First-principles data

Compound  Symmetry  System  Functional  Remark  Result  expt.
Pd2Co5NiGe4  Fmm2  -  r2SCAN  doubtful  frequency of the lowest Γ-point optical mode (negative values denote imaginary frequencies) 68.43 cm⁻¹  -
ZrMn2As2  I4/mmm  -  MS-PBEl  doubtful: it includes the strain energy of another functional's geometry  E_form -0.48 eV per atom  -
K2SrZn2S4  C2/m  -  MACE-MPA-0 (machine-learned potential)  -  E_form -1.24 eV per atom  -
Sc2ZrIn  P4/mmm  -  mBEEF  -  density of electronic states g(E) within roughly 0.2 eV on either side of the Fermi level 0.862 states/eV per atom; average electron speed at the Fermi level 3.139 10⁵ m/s  -
ZrP2  P6/mmm  in the unit cell of ZrGa2  CHGNet 0.3.0 (machine-learned potential)  doubtful: it relaxed to a cell whose proportions differ from the given one's by over 8%  frequency of the lowest Γ-point optical mode (negative values denote imaginary frequencies) -196.2 cm⁻¹  -
In2PbGeI4Br2  Cm  -  r2SCAN  -  theoretical energy band gap 1.57 eV  -
ZnTe  F-43m  +1.5% uniaxial strain along [111]  r2SCAN  -  strain energy E_s 1.644 meV atom⁻¹; longitudinal stress in uniaxial tension (+) or compression (−) 1.228 GPa  -
ordered Cd0.75Hg0.25S0.5Se0.5  R3m  -  PBEsol  -  bulk modulus B 56 GPa  -
Ba2Sr2AsSbBr2  P2/m  -  r2SCAN+D4  doubtful  orientationally averaged effective hole mass (harmonic average) 0.695 m_0  -
WV2S2Se4  Cm  -  LDA  doubtful: it includes the strain energy of another functional's geometry  E_form -0.79 eV per atom  -
ordered Ge0.7Si0.3  R3m  biaxially strained by +2.4% in the (11-20) plane  MVS  -  theoretical energy band gap 0.77 eV  -
AuSn  Cmcm  -  r2SCAN  -  E_form -0.08 eV per atom  AuSn (hexagonal, P63/mmc): formation enthalpy -30.5 kJ/mol, or -0.158 eV/atom (298 K)
Bi2Sb2S2Te3Se  Cm  -  rVV10  doubtful: the gap is so narrow that the bands may be crossed or inverted  theoretical energy band gap 0.10 eV  -
Ti2WPt  Fm-3m  -  r2SCAN  -  volume per atom 15.4 Å^3/atom  -
hcp Fe  -  biaxially strained by +0.75% in the (11-20) plane  r2SCAN  -  theoretical energy band gap 0.00 eV  unstrained Fe (phase not stated): band gap 0 eV (a metal, no gap)
Ta3WCN3  Pm  -  PET-OMAD-S (machine-learned potential)  -  G_H 210.3 GPa; VRH Young's modulus 519.9 GPa; Poisson's ratio (Voigt–Reuss–Hill average) 0.236; longitudinal sound speed in the polycrystalline material 6.308 km/s; v_t (polycrystal) 3.708 km/s; elastic-constant Debye temperature T_D 557.1 K  -